DFT results

compound; symmetry; functional; theoretical minimum vertical gap between the valence and conduction bands [eV]; theoretical band-gap energy (incl. SOC) [eV]
Ba₂Ni(OH)₆; P2₁/c; r2SCAN+U; 4.18; 4.16